| formula | space group | theory | result | expt. |
|---|---|---|---|---|
| LiWN2H3 | P-6m2 | HSE06 | computed smallest valence-to-conduction band separation at the same k-point 2.76 eV | - |
| rhombohedral bismuth zinc titanate (Bi2ZnTiO6) | R3 | HSE06 | computed smallest valence-to-conduction band separation at the same k-point 4.17 eV | - |
| wolframite-type GaTaO4 | P2/c | r2SCAN | computed smallest valence-to-conduction band separation at the same k-point 4.28 eV | - |
| tetragonal AgLiTe | P4/nmm | HSE06 | computed smallest valence-to-conduction band separation at the same k-point 1.95 eV | - |
| monoclinic BeLi2GeO4 | Pc | HSE06 | computed smallest valence-to-conduction band separation at the same k-point 6.60 eV | - |
| monoclinic AgTe | P21/c | HSE06 | computed smallest valence-to-conduction band separation at the same k-point 1.22 eV | AgTe (orthorhombic, Pnma): band gap 0.73 eV |
| zavaritskite (bismuth oxyfluoride) | - | HSE06 | computed smallest valence-to-conduction band separation at the same k-point 4.52 eV; crystal density 9.29 g/cc; formation energy ΔEcp relative to the most competing phases 7 meV atom⁻¹ | band gap 3.6 eV (matlockite (PbFCl) type), density 9.1 g/cm³ (E0_1 type) |
| CsCdSb | P63/mmc | HSE06 | computed smallest valence-to-conduction band separation at the same k-point 0.66 eV | - |